Calculated properties

Q: What does binary-encounter-Bethe (BEB) theory on G0W0 levels//ωB97X-D3(BJ) give for gaseous AlCl3(NMe3) (name: trichloro(trimethylamine)aluminium) (remark: this method missed its lab check)?
A: The peak total electron-impact ionization cross section is 23.7 Å².

Task: estimate the binary-encounter-Bethe (BEB) theory on G0W0 levels//ωB97X-D3(BJ) result for gaseous GaMe2(OPh) (name: dimethyl(phenoxo)gallium) (remark: this method missed its lab check).
Answer: peak total electron-impact ionization cross section 25.4 Å²